First-principles data

Q: What does rSCAN give for VMoGe4 [Cmme]?
A: The electronic density of states near the Fermi level (within about 0.4 eV) is 0.355 states/eV per atom.

Q: What does SCAN+rVV10 give for As substituting for N in Hf2InN [R-3m] (1 in 7)?
A: The electronic density of states near the Fermi level (within about 0.4 eV) is 0.379 states/eV per atom.

Q: What does LDA give for neutral V_Sc in LaScZn2 [P4/mmm] (32-atom supercell)?
A: The electronic density of states near the Fermi level (within about 0.4 eV) is 0.947 states/eV per atom.

Q: What does SOGGA give for neutral B_i in Hf2Ta3VC6 [C2/m] (36-atom supercell)?
A: The electronic density of states near the Fermi level (within about 0.4 eV) is 0.291 states/eV per atom.